First-principles data

formula  symmetry  case  functional  remark  specific surface energy [J m⁻²]
Fe6SiGe2  P-62m  (10-10) face, 16.7-Å-thick slab  r²SCAN  -  1.69
LaYO4  Cm  (010) face, 7.9-Å-thick slab  r²SCAN  -  1.12
Ag4SiO4  P42/n  (001) surface, 9.3 Å film  r²SCAN  -  0.75
In2ZrTe3  C2/m  (010) face, 12.8-Å-thick slab  GGA-PBEsol  -  0.55
SrPtO3  R-3  (11-20) face, 11.1-Å-thick slab  GGA-PBEsol  -  1.02
ZrCuGa  Pnma  (010) face, 6.2-Å-thick slab  MACE-MPA-0 (machine-learned potential)  -  1.62
CeCu2Si2  I4/mmm  (100) face, 4.0-Å-thick slab  GGA-PBEsol  -  1.80
K5AuP2  R-3m  (11-20) surface, 13.9 Å film  PET-OMat-S (machine-learned potential)  -  0.29
AuZn5  P2_1/m  (010) face, 12.0-Å-thick slab  PET-MAD-S 1.6 (machine-learned potential)  doubtful  0.92
In5P4As  I-4  (100) face, 18.7-Å-thick slab  r²SCAN  -  0.95
InAl4As2Sb3  Cm  (010) face, 4.3-Å-thick slab  rMS-RPBEl  doubtful: it includes the strain energy of another functional's geometry  0.41
ZrTi2Ni9  R-3m  (0001) surface, 6.2 Å film  r²SCAN  -  2.51